reaction Mo(C6H6)2* + O* → Mo(cyclo[CCHCHCHCHCH])(C6H6)* + OH* on Mo(110) precovered with 9.1 O per nm², slab area 1.75 × 10⁻¹⁴ cm² per cell; rev-vdW-DF2 (remark: the barrier may be far too high, as the path may not begin at the reactant's lowest pose); C-H distance in the transition state (breaking bond) 1.48 Å; H-O distance in the transition state (forming bond) 1.25 Å; magnitude of the transition state's imaginary frequency (rigid slab) 1427 cm-1; net Bader charge on the adsorbate in the transition state -0.78 e; zero-point correction to the forward barrier -0.11 eV
α-quartz SiO2 (P3221, No. 154), complex of a substitutional carbon impurity at the silicon site and a substitutional fluorine impurity at the oxygen site, charge -1, C1 symmetry, local vibrational mode: the 3rd highest of 3, in a phonon gap; DFT-r2SCAN (remark: its lab check passed, but had no case like this); harmonic wavenumber 925 cm-1; harmonic wavenumber (¹³C in place of ¹²C at the defect's C) 908 cm-1